First-principles data

1. NiNbP2 (Pnma, no. 62), crystal structure from r2SCAN, cell edges b, a, c in order of increasing length: r2SCAN + spin-orbit coupling ballistic conductance per unit area across the (001) plane 0.243 ×10¹⁵ S/m², ballistic conductance per unit area across the (100) plane 0.298 ×10¹⁵ S/m², ballistic conductance per unit area across the (010) plane 0.282 ×10¹⁵ S/m², ballistic conductance per unit area across the (110) plane 0.299 ×10¹⁵ S/m², ballistic conductance per unit area across the (101) plane 0.300 ×10¹⁵ S/m², ballistic conductance per unit area across the (011) plane 0.279 ×10¹⁵ S/m²
2. CaGa (Cmcm), r2SCAN structure, axes a < c < b: LAK (remark: the lattice has imaginary phonons at 295 K in one or more functionals) ballistic conductance per unit area across the (111) plane 0.480 ×10¹⁵ S/m²
3. PdY (Cmcm, no. 63): LAK (remark: not checked against measurements) ballistic conductance per unit area across the (111) plane 0.672 ×10¹⁵ S/m², ballistic conductance per area, mean over all planes 0.604 ×10¹⁵ S/m²
4. BaLi2Si (Pmmn, no. 59), r2SCAN-relaxed structure, a < c < b: r2SCAN + spin-orbit coupling (remark: its Fermi surface is small, so slight doping could change this greatly) ballistic conductance per unit area across the (001) plane 0.0263 ×10¹⁵ S/m², ballistic conductance per unit area across the (100) plane 0.0429 ×10¹⁵ S/m², ballistic conductance per unit area across the (010) plane 0.0251 ×10¹⁵ S/m², ballistic conductance per unit area across the (110) plane 0.0390 ×10¹⁵ S/m², ballistic conductance per unit area across the (101) plane 0.0398 ×10¹⁵ S/m², ballistic conductance per unit area across the (011) plane 0.0304 ×10¹⁵ S/m²